Relaxed structures from a DFT study of the reaction CH3* + H* → CH4(g) (recombinative desorption) at two bonded surface atoms (Ga-CH3 and Sb-H) on otherwise clean GaAs(110)

They can include metastable forms and reference structures, such as a clean host or a free molecule. Learned potentials proposed many of the starting structures, and made any amorphous part.

A slab (As29CGa30H16Sb), relaxed in r2SCAN+rVV10 with the first 24 atoms held:
77
Lattice="11.9806 0 0 0 11.2954 0 0 0 25" pbc="T T F"
H 0 0.529 6.033
H 3.994 0.529 6.033
H 7.987 0.529 6.033
H 1.997 3.73 6
H 5.99 3.73 6
H 9.984 3.73 6
H 0 6.176 6.033
H 3.994 6.176 6.033
H 7.987 6.176 6.033
H 1.997 9.378 6
H 5.99 9.378 6
H 9.984 9.378 6
As 0 1.412 7.282
As 3.994 1.412 7.282
As 7.987 1.412 7.282
Ga 1.997 2.824 7.282
Ga 5.99 2.824 7.282
Ga 9.984 2.824 7.282
As 0 7.06 7.282
As 3.994 7.06 7.282
As 7.987 7.06 7.282
Ga 1.997 8.472 7.282
Ga 5.99 8.472 7.282
Ga 9.984 8.472 7.282
Ga 4.004 5.571 9.244
Ga 7.982 5.567 9.236
Ga 11.977 5.569 9.235
Ga 0.001 11.219 9.241
Ga 3.995 11.219 9.233
Ga 7.982 11.225 9.243
As 5.99 4.148 9.312
As 2 4.166 9.288
As 9.982 4.16 9.292
As 1.999 9.805 9.296
As 5.99 9.805 9.294
As 9.98 9.817 9.284
As 4 1.334 11.242
As 11.966 6.969 11.249
Ga 9.979 8.398 11.249
As 7.987 1.323 11.263
As 11.977 1.325 11.262
Ga 1.991 2.739 11.251
Ga 9.977 2.748 11.269
Ga 6.005 2.753 11.317
As 3.998 6.942 11.284
As 7.997 6.958 11.255
Ga 1.997 8.364 11.255
Ga 5.998 8.366 11.253
As 1.981 4.208 13.228
As 1.984 9.81 13.242
As 6.018 9.812 13.238
As 9.969 9.841 13.232
Ga 4.003 11.172 13.213
As 6.014 4.11 13.345
As 9.969 4.164 13.277
Ga 7.958 5.592 13.318
Ga 11.953 5.609 13.309
Ga 11.974 11.242 13.311
Ga 7.981 11.293 13.343
Ga 4.047 5.569 13.363
Ga 9.953 2.314 14.84
Ga 1.752 2.463 14.847
Ga 1.993 7.981 14.808
Ga 5.997 7.991 14.817
Ga 9.989 8.016 14.794
Sb 4.07 1.432 15.347
As 8.023 1.103 15.511
As 11.918 1.11 15.511
Ga 6.355 2.869 15.47
As 3.993 6.82 15.496
As 8.005 6.824 15.467
As 11.972 6.807 15.471
H 3.773 0.285 16.571
C 6.284 3.918 17.132
H 5.454 4.625 17.122
H 7.215 4.469 17.268
H 6.157 3.224 17.965

A slab (As29Ga30H12Sb), relaxed in r2SCAN+rVV10 with the first 24 atoms held:
72
Lattice="11.9806 0 0 0 11.2954 0 0 0 25" pbc="T T F"
H 0 0.529 6.033
H 3.994 0.529 6.033
H 7.987 0.529 6.033
H 1.997 3.73 6
H 5.99 3.73 6
H 9.984 3.73 6
H 0 6.176 6.033
H 3.994 6.176 6.033
H 7.987 6.176 6.033
H 1.997 9.378 6
H 5.99 9.378 6
H 9.984 9.378 6
As 0 1.412 7.282
As 3.994 1.412 7.282
As 7.987 1.412 7.282
Ga 1.997 2.824 7.282
Ga 5.99 2.824 7.282
Ga 9.984 2.824 7.282
As 0 7.06 7.282
As 3.994 7.06 7.282
As 7.987 7.06 7.282
Ga 1.997 8.472 7.282
Ga 5.99 8.472 7.282
Ga 9.984 8.472 7.282
Ga 0.001 5.571 9.24
Ga 3.994 5.573 9.244
Ga 7.986 5.571 9.24
Ga 0.002 11.221 9.242
Ga 3.994 11.225 9.25
Ga 7.986 11.222 9.242
As 1.998 4.159 9.294
As 5.989 4.159 9.294
As 9.984 4.161 9.289
As 1.999 9.81 9.292
As 5.989 9.81 9.292
As 9.984 9.813 9.288
As -0.001 1.316 11.266
As 3.994 1.315 11.285
As 7.988 1.316 11.266
Ga 1.996 2.736 11.264
Ga 5.992 2.736 11.264
Ga 9.984 2.74 11.255
As 3.994 6.959 11.272
As 7.99 6.967 11.258
As 11.978 6.967 11.258
Ga 1.996 8.383 11.257
Ga 5.991 8.383 11.257
Ga 9.984 8.39 11.254
As 9.984 4.182 13.243
As 1.991 9.816 13.25
As 5.996 9.815 13.249
As 1.988 4.177 13.252
As 6 4.177 13.252
Ga 3.994 5.59 13.342
Ga 7.99 5.604 13.321
Ga 11.979 5.605 13.321
As 9.984 9.818 13.25
Ga 3.994 11.226 13.346
Ga 7.99 11.244 13.331
Ga 11.978 11.244 13.331
Ga 9.984 2.347 14.798
Ga 1.995 7.987 14.821
Ga 5.992 7.987 14.821
Ga 9.984 7.99 14.821
Ga 1.918 2.397 14.873
Ga 6.069 2.397 14.873
As 8.025 1.152 15.488
As 11.942 1.152 15.488
As 3.994 6.803 15.493
As 7.989 6.797 15.485
As 11.979 6.796 15.485
Sb 3.994 1.112 15.746
